Computed values

Task: estimate the LDA result for PbGe3STe2Se (space group Pm) (remark: doubtful: it includes the strain energy of another functional's geometry).
Answer: energy of mixing ΔE_mix (reference states: PbGe3SSe3 and PbGe3STe3, both in space group Pm) -7.675 meV per atom